Relaxed structures from a DFT study of a free-standing (-111) film of 6 cation layers cut from monoclinic (P21/c) ZrO2; bare, doped with 2 In for Zr and 1 O vacancy per 44 Å² cell

They can include metastable forms, forms that only their symmetry keeps from distorting, and reference structures, such as a clean host or a free molecule. Many lattices were held, and may come from another functional. Learned potentials proposed many of the starting structures, and made any amorphous part.

A film (2 In, 47 O and 22 Zr atoms), relaxed in r2SCAN+rVV10:
71
Lattice="6.7597 0 0 3.2553 6.5656 0 0 0 31.9" pbc="T T F"
O 8.547 4.43 6.996
O 5.559 3.565 7.434
O 0.286 0.209 7.532
O 3.389 2.397 7.909
Zr 3.555 4.523 7.881
O 4.021 0.014 8.153
Zr 5.401 1.61 8.153
Zr 2.07 0.9 8.43
Zr 7.174 4.514 8.422
O 7.367 2.35 8.947
O 5.168 5.474 9.143
O 2.365 4.629 9.492
O 5.148 1.904 10.125
O 2.359 1.174 10.511
O 6.919 4.303 10.731
Zr 7.128 2.108 11.06
O 0.172 0.054 11.196
Zr 5.397 5.678 11.293
Zr 8.874 5.053 11.486
O 4.081 4.135 11.62
Zr 3.861 2.105 11.758
O 7.364 6.47 12.069
O 1.889 3.012 12.267
O 5.811 2.235 12.635
O 5.176 6.123 13.323
O 9.116 5.311 13.701
O 3.634 1.882 13.902
Zr 7.127 6.231 14.225
O 6.924 4.192 14.358
Zr 2.125 3.298 14.489
Zr 5.617 2.623 14.651
O 7.575 1.73 14.767
Zr 3.871 6.258 14.905
O 4.115 4.043 15.238
O 5.385 0.611 15.436
O 5.827 6.372 15.818
O 1.918 3.696 16.486
O 5.87 2.894 16.873
O 3.636 6.037 17.068
Zr 3.888 3.822 17.383
O 3.68 1.782 17.551
Zr 5.634 0.88 17.673
Zr 2.366 0.21 17.824
O 7.58 5.878 17.938
Zr 7.37 3.843 18.08
O 0.861 1.625 18.426
O 5.386 4.763 18.609
O 2.575 3.972 18.95
O 5.441 1.243 19.697
O 2.616 0.465 20.046
O 7.142 3.614 20.231
Zr 7.394 1.395 20.574
O 3.696 5.934 20.796
Zr 5.636 5.03 20.855
Zr 2.375 4.329 20.952
O 4.331 3.452 21.06
Zr 4.112 1.428 21.278
O 7.643 5.774 21.537
O 2.137 2.313 21.739
O 6.114 1.657 22.234
O 5.545 5.352 22.916
O 2.521 4.561 23.08
O 3.907 1.11 23.383
Zr 7.509 5.503 23.637
In 2.38 2.522 24.008
Zr 5.837 1.916 24.211
In 3.988 5.467 24.321
O 7.177 3.573 24.382
O 1.04 1.006 24.584
O 4.259 3.348 24.805
O 8.809 6.47 24.904

A film (2 In, 47 O and 22 Zr atoms), relaxed in r2SCAN+rVV10:
71
Lattice="6.7597 0 0 3.2553 6.5656 0 0 0 31.9" pbc="T T F"
O 8.563 4.409 7.008
O 5.576 3.541 7.445
O 0.302 0.183 7.544
O 3.406 2.368 7.908
Zr 3.572 4.496 7.892
Zr 5.419 1.585 8.163
O 7.297 6.555 8.176
Zr 2.087 0.876 8.441
Zr 7.19 4.487 8.435
O 7.383 2.325 8.956
O 5.184 5.45 9.152
O 2.386 4.59 9.505
O 5.162 1.891 10.133
O 2.374 1.154 10.52
O 6.935 4.281 10.74
Zr 7.143 2.087 11.07
O 0.184 0.031 11.193
Zr 5.412 5.657 11.299
Zr 8.889 5.033 11.494
O 4.098 4.116 11.64
Zr 3.876 2.086 11.765
O 7.379 6.451 12.072
O 1.904 2.992 12.275
O 5.827 2.205 12.643
O 5.189 6.12 13.324
O 9.129 5.297 13.703
O 3.648 1.867 13.908
Zr 7.141 6.218 14.226
O 6.935 4.177 14.348
Zr 2.139 3.283 14.493
Zr 5.629 2.614 14.655
O 7.589 1.719 14.784
Zr 3.884 6.244 14.904
O 4.126 4.032 15.238
O 5.398 0.598 15.435
O 5.842 6.352 15.816
O 1.928 3.7 16.485
O 5.878 2.891 16.87
O 3.649 6.026 17.065
Zr 3.896 3.817 17.389
O 3.69 1.775 17.539
Zr 5.647 0.872 17.655
Zr 2.378 0.205 17.818
O 7.591 5.876 17.94
Zr 7.382 3.838 18.078
O 0.869 1.62 18.404
O 5.401 4.759 18.61
O 2.581 3.965 18.954
O 5.465 1.24 19.681
O 2.599 0.489 20.037
O 7.154 3.581 20.23
Zr 7.398 1.387 20.553
O 3.706 5.927 20.8
Zr 5.65 5.011 20.854
Zr 2.365 4.351 20.961
O 4.326 3.43 21.053
Zr 4.132 1.387 21.254
O 7.636 5.79 21.453
O 2.131 2.296 21.805
O 6.131 1.639 22.225
O 5.533 5.272 22.914
O 2.531 4.495 23.081
O 3.896 1.156 23.37
In 7.456 5.495 23.711
Zr 2.41 2.532 23.912
Zr 5.861 1.899 24.194
In 3.973 5.479 24.272
O 7.264 3.444 24.423
O 1.167 1.002 24.502
O 4.197 3.29 24.801
O 8.895 6.491 24.892

A film (2 In, 47 O and 22 Zr atoms), relaxed in r2SCAN+rVV10:
71
Lattice="6.7597 0 0 3.2553 6.5656 0 0 0 31.9" pbc="T T F"
O 8.527 4.395 7.008
O 5.541 3.526 7.444
O 0.268 0.167 7.542
O 3.371 2.35 7.896
Zr 3.537 4.48 7.891
Zr 5.384 1.569 8.16
O 7.263 6.539 8.179
Zr 2.053 0.861 8.438
Zr 7.155 4.472 8.435
O 7.349 2.309 8.953
O 5.149 5.434 9.152
O 2.352 4.57 9.505
O 5.127 1.878 10.13
O 2.34 1.139 10.518
O 6.9 4.266 10.739
Zr 7.109 2.072 11.066
O 0.15 0.016 11.192
Zr 5.377 5.642 11.299
Zr 8.854 5.019 11.495
O 4.064 4.101 11.643
Zr 3.841 2.07 11.763
O 7.343 6.435 12.073
O 1.869 2.976 12.274
O 5.793 2.188 12.64
O 5.154 6.106 13.328
O 9.094 5.282 13.705
O 3.614 1.85 13.908
Zr 7.104 6.201 14.231
O 6.9 4.16 14.345
Zr 2.104 3.268 14.492
Zr 5.596 2.595 14.651
O 7.556 1.703 14.785
Zr 3.851 6.229 14.908
O 4.093 4.015 15.234
O 5.365 0.582 15.438
O 5.808 6.332 15.829
O 1.894 3.694 16.482
O 5.845 2.877 16.868
O 3.615 6.01 17.071
Zr 3.869 3.802 17.38
O 3.656 1.759 17.532
Zr 5.616 0.856 17.661
Zr 2.342 0.196 17.836
O 7.561 5.861 17.964
Zr 7.345 3.819 18.075
O 0.834 1.609 18.413
O 5.364 4.743 18.614
O 2.554 3.929 18.947
O 5.418 1.237 19.678
O 2.582 0.472 20.071
O 7.124 3.601 20.231
Zr 7.341 1.39 20.595
O 3.671 5.91 20.759
Zr 2.352 4.336 20.93
Zr 5.611 5.018 20.86
O 4.295 3.443 21.066
Zr 4.123 1.417 21.275
O 7.612 5.76 21.529
O 2.1 2.331 21.809
O 6.081 1.582 22.189
O 5.519 5.292 22.93
O 2.502 4.56 23.067
O 3.793 1.092 23.356
Zr 7.499 5.526 23.63
Zr 2.376 2.532 23.921
In 5.832 1.983 24.287
In 3.957 5.534 24.318
O 7.274 3.589 24.392
O 1.228 1.011 24.598
O 4.101 3.35 24.809
O 8.814 6.468 24.892

A film (2 In, 47 O and 22 Zr atoms), relaxed in r2SCAN+rVV10:
71
Lattice="6.7597 0 0 3.2553 6.5656 0 0 0 32.3" pbc="T T F"
O 8.558 4.389 7.022
O 5.572 3.52 7.458
O 0.297 0.163 7.563
O 3.402 2.348 7.923
Zr 3.567 4.475 7.906
Zr 5.415 1.565 8.179
O 7.292 6.535 8.191
Zr 7.186 4.466 8.449
Zr 2.083 0.857 8.457
O 7.379 2.306 8.97
O 5.182 5.428 9.167
O 2.381 4.568 9.519
O 5.159 1.873 10.149
O 2.37 1.135 10.535
O 6.931 4.258 10.756
Zr 7.14 2.065 11.086
O 0.181 0.009 11.204
Zr 5.408 5.635 11.312
Zr 8.885 5.012 11.509
O 4.097 4.094 11.659
Zr 3.874 2.063 11.781
O 7.375 6.429 12.082
O 1.902 2.97 12.294
O 5.826 2.174 12.662
O 5.185 6.113 13.335
O 9.124 5.281 13.716
O 3.643 1.843 13.925
Zr 7.137 6.195 14.24
O 6.933 4.151 14.341
Zr 2.136 3.263 14.509
Zr 5.622 2.6 14.674
O 7.594 1.701 14.829
Zr 3.882 6.22 14.914
O 4.115 4.014 15.242
O 5.395 0.578 15.45
O 5.844 6.287 15.832
O 1.917 3.73 16.505
O 5.878 2.886 16.883
O 3.639 6.029 17.077
Zr 3.878 3.805 17.414
O 3.674 1.75 17.464
Zr 5.632 0.867 17.649
Zr 2.359 0.209 17.824
O 7.591 5.881 18.025
Zr 7.384 3.839 18.095
O 0.831 1.618 18.431
O 5.377 4.74 18.597
O 2.624 3.877 19.008
O 5.415 1.34 19.689
O 2.585 0.55 19.975
O 7.103 3.602 20.227
Zr 7.397 1.469 20.557
In 5.63 5.057 20.77
O 3.694 5.999 20.839
In 2.248 4.516 20.981
Zr 4.104 1.216 21.265
O 2.398 2.435 21.69
O 7.533 5.84 21.656
O 5.929 1.949 22.096
O 5.44 4.959 22.848
O 2.476 4.546 23.183
O 3.858 1.072 23.396
O 1.032 0.975 23.806
Zr 2.404 2.575 23.845
Zr 7.288 5.47 23.946
Zr 5.817 1.88 24.118
Zr 4.139 5.499 24.302
O 7.295 3.386 24.488
O 4.151 3.238 24.765
O 8.962 6.512 24.867
O 5.852 5.728 25.278

A film (2 In, 47 O and 22 Zr atoms), relaxed in r2SCAN+rVV10:
71
Lattice="6.7597 0 0 3.2553 6.5656 0 0 0 31.9" pbc="T T F"
O 8.601 4.466 7.017
O 5.609 3.614 7.46
O 0.337 0.271 7.554
Zr 3.605 4.585 7.907
O 3.442 2.472 7.999
O 4.055 0.073 8.119
Zr 5.451 1.664 8.183
Zr 7.224 4.575 8.44
Zr 2.121 0.954 8.459
O 7.419 2.406 8.984
O 5.22 5.531 9.166
O 2.397 4.755 9.503
O 5.21 1.895 10.161
O 2.41 1.207 10.546
O 6.972 4.351 10.753
Zr 7.176 2.151 11.094
O 0.233 0.107 11.303
Zr 5.449 5.717 11.323
Zr 8.926 5.09 11.512
O 4.113 4.166 11.564
Zr 3.915 2.149 11.789
O 7.421 6.505 12.118
O 1.94 3.055 12.299
O 5.849 2.36 12.656
O 5.25 6.022 13.368
O 9.167 5.302 13.744
O 3.692 1.9 13.921
Zr 7.182 6.238 14.259
Zr 2.181 3.297 14.536
O 7 4.217 14.551
O 7.605 1.721 14.672
Zr 5.672 2.627 14.697
Zr 3.927 6.266 14.934
O 4.165 4.033 15.311
O 5.439 0.621 15.476
O 5.864 6.544 15.816
O 2.014 3.46 16.575
O 5.918 2.818 16.931
O 3.703 6.002 17.06
Zr 3.934 3.774 17.458
Zr 5.7 0.802 17.729
Zr 2.424 0.181 17.842
O 7.596 5.81 17.777
O 3.797 1.759 17.871
Zr 7.45 3.792 18.125
O 0.876 1.542 18.486
O 5.454 4.735 18.604
O 2.617 4.185 18.987
O 5.613 0.705 19.863
O 2.595 0.403 20.045
O 7.205 3.393 20.222
Zr 0.719 1.306 20.661
In 5.692 4.829 20.773
O 4.304 3.301 21.033
In 2.376 4.321 21.051
Zr 4.137 1.286 21.269
O 7.449 5.605 21.761
O 2.161 2.207 21.889
O 4.267 5.999 21.946
O 6.079 1.61 22.242
O 2.529 4.483 23.201
O 3.883 1.056 23.377
Zr 2.422 2.516 23.903
Zr 7.496 5.515 23.862
Zr 4.042 5.685 24.03
Zr 5.817 1.956 24.185
O 7.233 3.462 24.202
O 1.054 1.111 24.479
O 4.217 3.241 24.703
O 5.803 5.55 24.811
O 8.974 6.464 24.883

A film (2 In, 47 O and 22 Zr atoms), relaxed in r2SCAN+rVV10:
71
Lattice="6.7597 0 0 3.2553 6.5656 0 0 0 32.2" pbc="T T F"
O 8.558 4.394 6.975
O 5.573 3.523 7.411
O 0.298 0.165 7.514
O 3.402 2.347 7.866
Zr 3.569 4.477 7.859
Zr 5.416 1.567 8.131
O 7.296 6.537 8.155
Zr 2.084 0.86 8.409
Zr 7.187 4.468 8.403
O 7.379 2.307 8.923
O 5.181 5.431 9.119
O 2.385 4.564 9.473
O 5.159 1.881 10.101
O 2.371 1.14 10.487
O 6.932 4.262 10.709
Zr 7.14 2.07 11.04
O 0.18 0.013 11.153
Zr 5.408 5.64 11.264
Zr 8.886 5.015 11.462
O 4.098 4.099 11.614
Zr 3.874 2.068 11.735
O 7.375 6.433 12.036
O 1.902 2.974 12.248
O 5.827 2.179 12.618
O 5.182 6.119 13.288
O 9.124 5.282 13.669
O 3.642 1.849 13.879
Zr 7.138 6.2 14.191
O 6.933 4.156 14.3
Zr 2.136 3.267 14.466
Zr 5.62 2.604 14.631
O 7.593 1.707 14.789
Zr 3.878 6.224 14.869
O 4.114 4.018 15.203
O 5.393 0.583 15.398
O 5.842 6.294 15.785
O 1.919 3.731 16.465
O 5.874 2.897 16.847
O 3.64 6.031 17.035
O 3.671 1.756 17.43
Zr 3.872 3.811 17.381
Zr 5.634 0.874 17.621
Zr 2.361 0.213 17.768
O 7.58 5.88 17.98
Zr 7.381 3.836 18.052
O 0.865 1.625 18.386
O 5.361 4.756 18.597
O 2.615 3.899 18.971
O 5.47 1.358 19.604
O 2.577 0.49 19.959
O 7.068 3.621 20.17
Zr 7.399 1.474 20.523
Zr 5.713 5.149 20.75
O 3.752 5.97 20.792
In 2.268 4.517 20.957
In 4.143 1.313 21.204
O 2.342 2.45 21.637
O 7.502 5.796 21.594
O 6 1.957 22.077
O 5.391 4.962 22.742
O 2.49 4.558 23.141
O 3.871 1.056 23.404
O 1.043 0.956 23.814
Zr 2.411 2.559 23.789
Zr 7.313 5.491 23.896
Zr 5.833 1.865 24.088
Zr 4.131 5.473 24.294
O 7.3 3.385 24.414
O 4.16 3.254 24.716
O 8.972 6.479 24.855
O 5.865 5.69 25.225

A film (2 In, 47 O and 22 Zr atoms), relaxed in r2SCAN+rVV10:
71
Lattice="6.7597 0 0 3.2553 6.5656 0 0 0 31.9" pbc="T T F"
O 8.575 4.467 6.979
O 5.584 3.615 7.421
O 0.311 0.272 7.516
Zr 3.579 4.585 7.869
O 3.416 2.472 7.96
O 4.029 0.074 8.081
Zr 5.425 1.665 8.144
Zr 2.094 0.955 8.42
Zr 7.198 4.577 8.402
O 7.393 2.407 8.945
O 5.193 5.532 9.127
O 2.371 4.754 9.465
O 5.183 1.898 10.121
O 2.384 1.208 10.505
O 6.946 4.353 10.713
Zr 7.15 2.152 11.054
O 0.206 0.108 11.26
Zr 5.423 5.718 11.28
O 4.087 4.168 11.527
Zr 8.9 5.092 11.474
Zr 3.887 2.151 11.748
O 7.394 6.507 12.077
O 1.913 3.057 12.257
O 5.822 2.36 12.612
O 5.222 6.029 13.324
O 9.14 5.304 13.701
O 3.664 1.903 13.879
Zr 7.153 6.241 14.215
Zr 2.153 3.299 14.494
O 6.97 4.221 14.497
O 7.576 1.725 14.632
Zr 5.643 2.636 14.65
Zr 3.904 6.267 14.887
O 4.135 4.038 15.268
O 5.413 0.623 15.425
O 5.834 6.545 15.772
O 1.981 3.476 16.526
O 5.882 2.82 16.875
O 3.683 6.004 17.023
Zr 3.899 3.775 17.425
Zr 5.674 0.816 17.643
O 7.563 5.816 17.706
Zr 2.394 0.156 17.807
O 3.755 1.759 17.854
Zr 7.422 3.807 18.082
O 0.862 1.57 18.428
O 5.433 4.705 18.585
O 2.573 4.197 18.934
O 5.579 0.739 19.743
O 2.531 0.332 20.013
O 7.22 3.436 20.224
Zr 0.681 1.301 20.58
In 5.661 4.775 20.84
O 4.197 3.282 20.949
In 2.332 4.342 21.021
Zr 4.116 1.301 21.102
O 7.506 5.767 21.672
O 3.927 5.839 21.77
O 2.103 2.006 21.926
O 6.114 1.708 22.089
O 2.119 4.254 23.249
O 5.877 4.28 23.221
O 4.038 1.189 23.255
Zr 7.369 5.743 23.693
Zr 3.966 5.304 23.818
Zr 2.358 2.256 23.945
Zr 5.718 2.297 23.941
O 2.209 0.007 24.43
O 9.173 6.52 24.481
O 3.996 3.321 24.734
O 7.414 2.477 24.921

A film (2 In, 47 O and 22 Zr atoms), relaxed in r2SCAN+rVV10:
71
Lattice="6.7597 0 0 3.2553 6.5656 0 0 0 32.2" pbc="T T F"
O 8.579 4.459 7.02
O 5.585 3.611 7.459
O 0.313 0.267 7.558
Zr 3.581 4.583 7.911
O 3.418 2.472 8.015
O 4.027 0.07 8.103
Zr 5.426 1.662 8.183
Zr 7.199 4.574 8.441
Zr 2.097 0.949 8.46
O 7.395 2.404 8.985
O 5.198 5.528 9.169
O 2.369 4.765 9.504
O 5.187 1.882 10.161
O 2.387 1.2 10.547
O 6.948 4.347 10.755
Zr 7.153 2.146 11.092
O 0.211 0.102 11.312
Zr 5.425 5.711 11.327
Zr 8.902 5.085 11.516
O 4.088 4.159 11.56
Zr 3.89 2.143 11.788
O 7.396 6.499 12.126
O 1.917 3.05 12.297
O 5.824 2.36 12.651
O 5.226 6.009 13.376
O 9.145 5.293 13.748
O 3.669 1.894 13.92
Zr 7.157 6.23 14.266
Zr 2.159 3.29 14.538
O 6.976 4.211 14.556
O 7.58 1.713 14.668
Zr 5.648 2.619 14.689
Zr 3.906 6.257 14.941
O 4.145 4.024 15.319
O 5.42 0.613 15.473
O 5.838 6.549 15.825
O 1.999 3.467 16.568
O 5.869 2.803 16.915
O 3.679 5.977 17.077
Zr 3.913 3.751 17.466
Zr 5.701 0.802 17.72
O 7.58 5.814 17.764
Zr 2.388 0.15 17.858
O 3.775 1.754 17.987
Zr 7.4 3.786 18.106
O 0.901 1.595 18.415
O 5.439 4.703 18.604
O 2.548 4.193 18.996
O 5.676 0.686 19.835
O 2.535 0.168 20.073
O 7.171 3.535 20.25
In 0.71 1.292 20.669
O 4.32 3.391 20.727
In 4.056 1.315 20.909
Zr 5.69 4.797 20.936
Zr 2.384 4.287 21.022
O 3.839 5.828 21.565
O 2.198 2.341 21.672
O 7.527 5.561 21.873
O 4.287 1.623 22.924
O 5.529 4.305 23.136
O 7.231 1.341 23.159
O 2.577 4.312 23.272
Zr 3.895 5.923 23.663
Zr 2.435 2.257 23.86
Zr 7.392 5.301 23.921
Zr 5.614 2.336 24.219
O 2.477 0.072 24.37
O 8.922 6.529 24.672
O 7.411 3.42 24.77
O 3.919 2.693 25.18

A film (2 In, 47 O and 22 Zr atoms), relaxed in r2SCAN+rVV10:
71
Lattice="6.7597 0 0 3.2553 6.5656 0 0 0 32.4" pbc="T T F"
O 8.58 4.421 7.012
O 5.59 3.567 7.454
O 0.314 0.225 7.554
Zr 3.582 4.537 7.904
O 3.424 2.423 7.99
O 4.038 0.027 8.118
Zr 5.433 1.618 8.175
Zr 7.203 4.529 8.437
Zr 2.104 0.907 8.455
O 7.398 2.361 8.973
O 5.198 5.483 9.163
O 2.377 4.704 9.5
O 5.193 1.852 10.162
O 2.393 1.159 10.534
O 6.943 4.307 10.745
Zr 7.156 2.107 11.079
O 0.209 0.065 11.282
Zr 5.421 5.673 11.318
Zr 8.898 5.06 11.511
O 4.096 4.122 11.583
Zr 3.914 2.099 11.786
O 7.362 6.449 12.111
O 1.925 2.997 12.234
O 5.871 2.319 12.701
O 5.189 5.97 13.396
O 9.111 5.323 13.705
O 3.698 1.829 13.898
Zr 7.128 6.191 14.273
In 2.107 3.192 14.377
Zr 5.603 2.599 14.748
O 6.969 4.174 14.692
O 7.537 1.67 14.927
Zr 3.844 6.207 14.955
O 5.364 0.596 15.495
O 3.885 3.926 15.468
O 5.778 6.342 15.858
O 5.863 2.873 16.973
O 3.597 5.962 17.128
O 3.625 1.789 17.553
Zr 3.988 3.831 17.565
Zr 5.609 0.819 17.709
Zr 2.364 0.198 17.842
O 7.557 5.844 17.902
In 7.312 3.774 18.238
O 0.838 1.556 18.464
O 5.35 4.784 18.734
O 2.536 3.921 18.956
O 5.408 1.236 19.725
O 2.587 0.462 20.113
O 7.119 3.557 20.395
Zr 7.369 1.361 20.609
O 3.63 5.901 20.768
Zr 5.616 5 20.913
O 4.277 3.421 21.134
Zr 2.321 4.352 21.087
Zr 4.103 1.363 21.316
O 7.569 5.746 21.657
O 2.118 2.283 21.871
O 6.075 1.57 22.252
O 5.354 5.392 22.899
O 2.548 4.552 23.218
O 3.862 1.117 23.441
Zr 2.391 2.562 23.945
Zr 7.306 5.519 23.961
Zr 5.828 1.852 24.222
O 7.205 3.453 24.241
O 1.072 1.065 24.461
Zr 4.162 5.501 24.507
O 4.173 3.264 24.844
O 8.924 6.457 24.947
O 5.93 5.608 25.388

A film (2 In, 47 O and 22 Zr atoms), relaxed in r2SCAN+rVV10:
71
Lattice="6.7597 0 0 3.2553 6.5656 0 0 0 32.4" pbc="T T F"
O 8.606 4.457 6.998
O 5.615 3.608 7.443
O 0.341 0.268 7.539
Zr 3.607 4.583 7.89
O 3.451 2.47 7.996
O 4.059 0.07 8.092
Zr 5.458 1.66 8.165
Zr 2.129 0.949 8.444
Zr 7.229 4.573 8.423
O 7.423 2.403 8.964
O 5.224 5.526 9.151
O 2.398 4.767 9.481
O 5.223 1.875 10.154
O 2.417 1.197 10.524
O 6.97 4.342 10.729
Zr 7.182 2.146 11.071
O 0.24 0.105 11.291
Zr 5.446 5.708 11.305
O 4.116 4.154 11.546
Zr 8.924 5.096 11.497
Zr 3.939 2.136 11.775
O 7.383 6.482 12.095
O 1.952 3.036 12.229
O 5.894 2.379 12.691
O 5.224 5.958 13.391
O 9.133 5.363 13.685
O 3.729 1.844 13.88
Zr 7.157 6.214 14.254
In 2.147 3.217 14.375
Zr 5.633 2.63 14.738
O 7.018 4.201 14.73
O 7.563 1.685 14.886
Zr 3.871 6.221 14.944
O 3.922 3.957 15.43
O 5.383 0.618 15.494
O 5.806 6.383 15.845
O 5.937 2.855 16.966
O 3.633 6.04 17.137
O 3.65 1.74 17.605
In 3.928 3.834 17.555
Zr 5.624 0.84 17.68
Zr 2.373 0.198 17.818
O 7.572 5.768 17.829
Zr 7.234 3.805 18.297
O 0.855 1.621 18.492
O 5.412 4.773 18.761
O 2.421 3.953 18.994
O 5.422 1.154 19.732
O 2.576 0.44 20.13
O 7.074 3.54 20.353
Zr 7.368 1.323 20.61
O 3.635 5.88 20.815
Zr 5.588 4.994 20.935
O 4.269 3.394 21.115
Zr 2.321 4.328 21.077
Zr 4.104 1.342 21.304
O 7.556 5.704 21.656
O 2.099 2.284 21.862
O 6.07 1.573 22.247
O 5.349 5.358 22.923
O 2.548 4.536 23.234
O 3.854 1.095 23.423
Zr 2.389 2.545 23.942
Zr 7.301 5.497 23.97
Zr 5.82 1.835 24.22
O 7.203 3.432 24.252
O 1.067 1.042 24.45
Zr 4.156 5.484 24.525
O 4.172 3.233 24.848
O 8.914 6.448 24.954
O 5.928 5.592 25.402

A film (2 In, 47 O and 22 Zr atoms), relaxed in r2SCAN+rVV10:
71
Lattice="6.7597 0 0 3.2553 6.5656 0 0 0 32.3" pbc="T T F"
O 8.543 4.421 6.997
O 5.557 3.549 7.431
O 0.284 0.185 7.534
O 3.387 2.364 7.867
Zr 3.553 4.497 7.88
Zr 5.402 1.59 8.148
O 7.286 6.559 8.191
Zr 2.07 0.883 8.427
Zr 7.172 4.489 8.425
O 7.363 2.329 8.936
O 5.167 5.454 9.141
O 2.375 4.565 9.499
O 5.141 1.923 10.115
O 2.353 1.171 10.504
O 6.916 4.287 10.728
O 0.162 0.035 11.15
Zr 7.123 2.096 11.055
Zr 5.393 5.669 11.282
Zr 8.869 5.047 11.483
Zr 3.858 2.097 11.749
O 4.088 4.131 11.658
O 7.353 6.464 12.045
O 1.884 3.002 12.267
O 5.813 2.174 12.633
O 5.156 6.182 13.306
O 9.115 5.319 13.686
O 3.621 1.904 13.895
Zr 7.111 6.238 14.213
O 6.907 4.184 14.258
Zr 2.106 3.31 14.468
Zr 5.595 2.647 14.641
O 7.573 1.758 14.839
Zr 3.867 6.277 14.889
O 4.069 4.059 15.249
O 5.361 0.612 15.393
O 5.86 6.297 15.81
O 8.629 3.827 16.489
O 5.837 2.98 16.799
O 3.578 6.066 17.048
Zr 3.868 3.919 17.376
In 5.611 0.947 17.575
O 3.671 1.86 17.62
In 2.254 0.353 17.787
Zr 7.346 3.702 18.085
O 7.569 1.731 18.459
O 5.616 4.875 18.512
O 2.437 4.322 18.895
O 5.426 0.975 19.682
O 2.544 0.455 20.06
O 7.122 3.549 20.241
Zr 7.332 1.33 20.574
O 4.257 3.385 20.792
Zr 5.622 4.984 20.812
O 3.691 5.898 20.907
Zr 2.318 4.353 20.994
Zr 4.096 1.351 21.198
O 7.554 5.71 21.59
O 2.124 2.317 21.777
O 6.028 1.701 22.147
O 5.413 5.119 22.842
O 2.543 4.503 23.16
O 3.857 1.065 23.327
Zr 2.392 2.518 23.864
Zr 7.309 5.449 23.894
Zr 5.816 1.813 24.141
O 1.058 0.961 24.162
O 7.252 3.387 24.329
Zr 4.167 5.445 24.401
O 4.173 3.193 24.778
O 8.923 6.436 24.869
O 5.916 5.623 25.303

A film (2 In, 47 O and 22 Zr atoms), relaxed in r2SCAN+rVV10:
71
Lattice="6.7597 0 0 3.2553 6.5656 0 0 0 32.3" pbc="T T F"
O 8.551 4.397 7.008
O 5.566 3.522 7.44
O 0.292 0.158 7.546
O 3.396 2.335 7.873
Zr 3.562 4.471 7.889
Zr 5.41 1.563 8.158
O 7.296 6.532 8.21
Zr 2.078 0.857 8.439
Zr 7.179 4.462 8.435
O 7.371 2.303 8.947
O 5.174 5.427 9.152
O 2.386 4.533 9.506
O 5.147 1.9 10.125
O 2.363 1.143 10.514
O 6.923 4.263 10.735
Zr 7.131 2.07 11.066
O 0.171 0.009 11.155
Zr 5.4 5.643 11.29
Zr 8.876 5.021 11.485
O 4.098 4.107 11.673
Zr 3.868 2.071 11.759
O 7.359 6.437 12.057
O 1.893 2.977 12.265
O 5.823 2.144 12.644
O 5.168 6.167 13.321
O 9.116 5.303 13.677
O 3.631 1.871 13.91
Zr 7.123 6.21 14.22
O 6.907 4.165 14.267
Zr 2.115 3.286 14.473
Zr 5.603 2.624 14.658
O 7.582 1.729 14.864
Zr 3.859 6.243 14.881
O 4.098 4.052 15.222
O 5.369 0.572 15.404
O 5.879 6.299 15.866
O 1.928 3.848 16.429
O 5.777 2.933 16.815
O 3.619 6.054 17.037
Zr 3.859 3.884 17.372
In 5.621 0.939 17.58
O 3.608 1.762 17.592
Zr 2.224 0.301 17.81
In 7.355 3.709 18.033
O 0.835 1.621 18.433
O 5.558 4.892 18.494
O 2.501 4.263 18.897
O 5.423 0.983 19.668
O 2.583 0.432 20
O 7.124 3.516 20.256
Zr 7.344 1.326 20.564
O 4.277 3.361 20.833
Zr 5.643 4.944 20.802
O 3.71 5.882 20.853
Zr 2.328 4.331 20.972
Zr 4.111 1.325 21.203
O 7.569 5.695 21.576
O 2.14 2.273 21.765
O 6.041 1.649 22.146
O 5.421 5.125 22.825
O 2.555 4.48 23.146
O 3.868 1.041 23.329
Zr 2.405 2.497 23.853
Zr 7.322 5.428 23.883
Zr 5.829 1.787 24.139
O 1.073 0.944 24.18
O 7.259 3.365 24.299
Zr 4.179 5.422 24.39
O 4.187 3.174 24.765
O 8.936 6.408 24.863
O 5.929 5.588 25.292
